Computed values

bare TiN(100), reaction MoO2Cl2 → MoO2Cl* + Cl* at a full inhibitor layer of 1,2,4-triazole (bound by triazole → C2H2N3* + ½ H2; 5.6 per nm²), 1.78 nm² cell, gas at 10 Pa; transition-state theory on rev-vdW-DF2//r2SCAN+rVV10 (remark: not checked against measurements; with estimated vibrations); decadic logarithm of the reverse reaction rate constant, k in s⁻¹, at 400 °C: 2.1
amorphous Si<sub>3</sub>N<sub>4</sub> with surface densities of 4.3 NH<sub>2</sub> and 4.3 NH per nm², reaction NH2* + FC6H4NH2 → C6H5FN* + NH3, 1.16 nm² cell, gas at 10 Pa; transition-state theory on ωB97M-V//r2SCAN+rVV10 (remark: r2SCAN+rVV10 missed its lab check on sticking probabilities; its edge-sharing tetrahedra may be unusually reactive; one patch of a glass that a learned potential made; the slab has a lower form; with estimated vibrations); decadic logarithm of the reverse reaction rate constant, k in s⁻¹, at 250 °C: -5.1; base-10 logarithm of the reactive sticking coefficient, 250 °C: -15.9
amorphous Al<sub>2</sub>O<sub>3</sub> with 7.2 OH per 100 Å² of surface, reaction O-H* + MoO2Br2 → O-MoO2Br* + HBr, 1.11 nm² cell, gas at 10 Pa; transition-state theory on ωB97M-V//r2SCAN+rVV10 (remark: r2SCAN+rVV10 missed its lab check on sticking probabilities; one patch of a glass that a learned potential made; other bonds change too; the slab has a lower form); decadic logarithm of the reverse reaction rate constant, k in s⁻¹, at 250 °C: 7.6; base-10 logarithm of the reactive sticking coefficient, 250 °C: 0.0
clean W(110), reaction MoOCl4 → MoOCl3* + Cl* at a full inhibitor layer of butanethiol (bound by BuSH → C4H9* + S* + ½ H2; 2.7 per nm²), less one molecule per cell,, 1.48 nm² cell, gas at 10 Pa; transition-state theory on rev-vdW-DF2//r2SCAN+rVV10 (remark: not checked against measurements; other bonds change too; with estimated vibrations); decadic logarithm of the reverse reaction rate constant, k in s⁻¹, at 400 °C: 7.4
amorphous TiO<sub>2</sub> with 4.1 OH per 100 Å² of surface, reaction MoCl5 → MoCl4* + Cl* (with one of the surface's O pulled off it and onto the Mo), 1.46 nm² cell, gas at 10 Pa; transition-state theory on rev-vdW-DF2//r2SCAN+rVV10 (remark: this method missed its lab check on sticking probabilities; a higher saddle may lie on the way; one patch of a glass that a learned potential made; other bonds change too); decadic logarithm of the reverse reaction rate constant, k in s⁻¹, at 250 °C: 5.8
bare Ru(0001), reaction Hf(NMe2)4 → C8H23HfN4* + H* (by C-H scission; Hf(NMe2)4 = tetrakis(dimethylamido)hafnium) at a full inhibitor layer of acetic acid (bound by AcOH → C2H3O2* + ½ H2; 7.6 per nm²), 1.57 nm² cell, gas at 10 Pa; transition-state theory on r2SCAN+rVV10 (remark: not checked against measurements; a higher saddle may lie on the way; a product has no bond to the surface, and might desorb; the inhibitors move aside, over an unknown barrier; with estimated vibrations); decadic logarithm of the reverse reaction rate constant, k in s⁻¹, at 250 °C: 1.6
wurtzite ZnO(0001) surface hydroxylated with 5.6 OH/nm² at bridging sites, reaction O-H* + Hf(NMe2)4 → O-Hf(NMe2)3* + HNMe2 (Hf(NMe2)4 = tetrakis(dimethylamido)hafnium), 1.08 nm² cell, gas at 10 Pa; transition-state theory on optB88-vdW//r2SCAN+rVV10 (remark: r2SCAN+rVV10 missed its lab check on sticking probabilities; crowded by its periodic images; the polar slab has an unscreened field); decadic logarithm of the reverse reaction rate constant, k in s⁻¹, at 250 °C: 6.1; base-10 logarithm of the reactive sticking coefficient, 250 °C: 0.0
amorphous HfO<sub>2</sub> with 6.7 OH per 100 Å² of surface, reaction Hf(NMe2)4 → HfC8H24N4(H)* (in which the surface's O-H bond parts, with what it took from the surface in brackets; Hf(NMe2)4 = tetrakis(dimethylamido)hafnium) at a full inhibitor layer of hexanethiol (bound by HexSH + OH* → C6H13S* + H2O; 4.2 per nm²), 1.19 nm² cell, gas at 10 Pa; transition-state theory on r2SCAN+rVV10 (remark: not checked against measurements; one patch of a glass that a learned potential made; other bonds change too; with estimated vibrations); decadic logarithm of the reverse reaction rate constant, k in s⁻¹, at 250 °C: 0.1